Computed values

At the r²SCAN+rVV10 level, the reaction N-H* + MoO2Cl2 → N-MoO2Cl* + HCl (first ligand exchange) on Si(100)-(2×1), NH2 + H on every dimer, non-alternating (all NH2 on the same side of the dimer row) (surface supercell of 1.18 nm²) (remark: this method missed its lab check on barriers) shows an activation energy with respect to the adsorbed reactant of 0.51 eV, a transition-state energy relative to the separated reactants of -0.69 eV, a reverse barrier from an intermediate of 0.39 eV and an overall energy barrier including desorption (largest rise from any state to a later one) of 1.18 eV.

At the optB88-vdW//r²SCAN+rVV10 level, the reaction Ru(tmm)(CO)3 → Ru(tmm)(CO)2* + CO (Ru(tmm)(CO)3 = tricarbonyl(trimethylenemethane)ruthenium) on (101)-oriented α-cristobalite SiO2 with surface Si–H species at an areal density of 4.9 nm⁻² (supercell area of 1.63 nm²) (remark: r2SCAN+rVV10 missed its lab check on barriers; a higher saddle may lie on the way) shows an energy barrier with respect to the adsorbed state of 1.79 eV and a transition-state energy relative to the separated reactants of 1.24 eV.